DFT results

* ordered Hg0.375Mg0.625S0.625Se0.375 (#156): DFT (PBEsol) (remark: doubtful: the gap is so narrow that the bands may be inverted) hole eff. mass (directional harmonic avg.) 0.234 m0
* Cs3FH2 (#71): HSE06 hybrid DFT computed band gap E_g 3.80 eV
* LiAgAl2Te4 (I-42m): BEEF-vdW (remark: doubtful) hole eff. mass (directional harmonic avg.) 0.415 m0
* S2V3 (#139), at p = 6 GPa: HSE06+D3(BJ) (remark: without LO-TO splitting) top zone-centre optical mode 452 1/cm
* Cl6CsSbZn (#149): DFT (PBEsol) relative permittivity ε_r (electronic contribution, averaged over directions) 3.205, directionally averaged long-wavelength refractive index 1.790, refractive index difference n_e − n_o -0.210
* Fe2CoGe (P4/mmm), +1% biaxial strain in the (100) plane, other dimensions held: HISS computed band gap E_g 0.00 eV
* Cl2GaO2Tl (#15): rVV10 (remark: doubtful) hole eff. mass (directional harmonic avg.) 1.947 m0
* Si2CGe (Pmn21), +2.4% uniaxial strain along [010]: r2SCAN meta-GGA unit-cell edge length a 3.318 Å, lattice parameter b 6.435 Å, unit-cell parameter c 5.591 Å, density 3.917 g/cm3, mean nearest-neighbour distance 2.036 Å, minimum first-shell distance around Si 1.931 Å
* Hf3MoRu2 (#123): MACE-MPA-0 (machine-learned potential) lowest zone-center optical phonon frequency (negative if imaginary) 66.81 1/cm
* Al3AuZr2 (#166): PET-OMat-S (machine-learned potential) E_form -0.63 eV/atom
* ordered TiSi0.5Ge0.5 (#10): OFR2 E_form -0.48 eV/atom
* NaAg2GaCl6 (R3): r2SCAN meta-GGA density 3.798 g/cm3, mean nearest-neighbour distance 2.466 Å, unit-cell edge length a 6.700 Å, unit-cell parameter c 17.58 Å, average nearest-neighbor distance at the 6-coordinate Ga site 2.383 Å